Calculated properties

Task: estimate the PBEsol result for CoIrTiSi(110) surface [F-43m] (8.3 Å thick film) (remark: not the ground state).
Answer: net spin moment 0.07 μ_B/atom

Q: What does r2SCAN give for Mg6Pd8SbAs [P2/m]?
A: The density of electronic states g(E) within roughly 0.4 eV on either side of the Fermi level is 0.316 states/eV per atom and the mixing enthalpy with respect to R-3m Mg3Pd4Sb and R-3m Mg3Pd4As is 1.765 meV atom⁻¹.

Q: What does MGGAC give for InMgZnNb3 [I4/mmm]?
A: The density of electronic states g(E) within roughly 0.4 eV on either side of the Fermi level is 0.434 states/eV per atom.

Q: What does PBEsol give for Al4NiRh2 [R-3m]?
A: The density of electronic states g(E) within roughly 0.2 eV on either side of the Fermi level is 0.286 states/eV per atom, the G_H is 79.35 GPa, the VRH Young's modulus is 205.0 GPa, the C11 is 283.8 GPa, the C12 is 115.0 GPa and the C13 is 106.7 GPa.

Q: What does HSE06 give for the (010) surface of LaPdAuSn2 [P21/m] (9.2 Å film)?
A: The computed band gap E_g is 0.00 eV.

Task: estimate the HSE06 result for AgFe2S3(010) surface [P21/c] (9.2 Å thick film).
Answer: computed band gap E_g 0.00 eV

Task: estimate the PBEsol result for SrCuO4 [P-1] (remark: doubtful).
Answer: m_e* 1.33 m_e

Task: estimate the HSE06 result for Ge_Al (next to 6 Al and 8 Ni) in Al4CuNi2Pt [P4mm] (1 out of 16).
Answer: density of electronic states g(E) within roughly 0.4 eV on either side of the Fermi level 0.253 states/eV per atom

Q: What does OFR2 give for RhZrMg(100) surface [Pnma] (11.1 Å thick film)?
A: The density of electronic states g(E) within roughly 0.2 eV on either side of the Fermi level is 0.635 states/eV per atom.

Task: estimate the TM result for W_Ti in RuVTi [I4mm] (1 out of 9) (remark: doubtful: it includes the strain energy of another functional's geometry).
Answer: energy of substitution 0.76 eV

Q: What does SCAN+rVV10 give for Ta_Ti in Ti2ZrN4 [Cmcm] (1 out of 12) (remark: doubtful: it includes the strain energy of another functional's geometry)?
A: The energy of substitution is 0.23 eV.

Task: estimate the HSE06 result for the (100) surface of RhPd8 [I4/mmm] (8.2 Å film).
Answer: workfunction 4.73 eV

Q: What does M08-SO give for rock-salt YN [Fm-3m]?
A: The computed largest eigenvalue gap in the neighborhood of the Fermi level is 3.383 eV and the computed E_LUMO − E_HOMO is 3.383 eV.
Experimentally, it has a band gap of 1.5 eV.

Q: What does r2SCAN give for Sn substituting for Pd in PdIn [Pm-3m] (1 in 16)?
A: The unit cell dimension a is 3.296 Å, the ⟨d_NN⟩ (dopant site, 8-fold coordination) is 2.993 Å and the ΔV/V (per-atom volumes) is 2.663 %.

Task: estimate the r2SCAN+SOC result for neutral Sc_Rh (site 2 of 2) in Rh4Sc5La [P4/mmm] (40-atom simulation cell).
Answer: density of electronic states g(E) within roughly 0.4 eV on either side of the Fermi level 0.678 states/eV per atom

Q: What does LDA give for PbB2Se4(100) surface [I422] (11.1 Å thick film)?
A: The E_vac − E_VBM is 5.68 eV.

Task: estimate the WC result for ZnPdZrMg(110) surface [F-43m] (13.7 Å thick film).
Answer: density of electronic states g(E) within roughly 0.2 eV on either side of the Fermi level 0.602 states/eV per atom

Task: estimate the LDA result for Sn4SbAs2(101) surface [I-42m] (15.7 Å thick film).
Answer: workfunction 4.40 eV

Q: What does optB86b-vdW give for NiCr4 [Fmmm]?
A: The density of electronic states g(E) within roughly 0.2 eV on either side of the Fermi level is 0.913 states/eV per atom.

Task: estimate the PBEsol+D3(BJ) result for a sheet of gallium selenide [C2/m] (2 monolayers).
Answer: CBM depth below vacuum 3.83 eV
Experimentally, GaSe (phase not stated) has an electron affinity of 3.35 eV.

Q: What does PBEsol give for Zn3Pt2Rh [P4/mmm]?
A: The C33 is 268.1 GPa, the C44 is 105.9 GPa and the Hill-averaged Poisson ratio is 0.391.

Q: What does HSE06 give for Co3Pt3Ni2 [Immm] (remark: doubtful: it includes the strain energy of another functional's geometry)?
A: The E_f is -0.34 eV per atom.

Q: What does r2SCAN give for Hg3Y [P63/mmc]?
A: The density of electronic states g(E) within roughly 0.2 eV on either side of the Fermi level is 0.463 states/eV per atom.

Task: estimate the HSE06 result for neutral W_i in W4STe7 [Pm] (24-atom simulation cell).
Answer: computed E_LUMO − E_HOMO 0.038 eV

Q: What does r2SCAN give for Y8C2SeS3 [C2/m]?
A: The E_f is -1.51 eV per atom.

Q: What does r2SCAN+SOC give for Au8Sb(110) surface [I4/mmm] (12.6 Å thick film)?
A: The workfunction is 5.02 eV.

Task: estimate the PBEsol result for a (10-11) film of Ni2PdCo2 (with a thickness of about 9 Å, orientation given in the ordered crystal's own axes).
Answer: net spin moment 1.03 μ_B/atom

Task: estimate the PBEsol result for CsI4(001) surface [P21/c] (5.1 Å thick film).
Answer: CBM depth below vacuum 3.81 eV

Task: estimate the r2SCAN result for a neutral F interstitial in Cd2ZnS2Se [P3m1] (24-atom cell, from the pure elements).
Answer: formation enthalpy -1.94 eV

Task: estimate the r2SCAN+rVV10 result for CaW2B6 [Immm].
Answer: density of electronic states g(E) within roughly 0.4 eV on either side of the Fermi level 0.263 states/eV per atom

Task: estimate the PBEsol result for Pd2V(100) surface [Immm] (6.7 Å thick film).
Answer: computed band gap E_g 0.00 eV

Task: estimate the r2SCAN+SOC result for PtY2N2 [I4/mmm].
Answer: density of electronic states g(E) within roughly 0.4 eV on either side of the Fermi level 0.127 states/eV per atom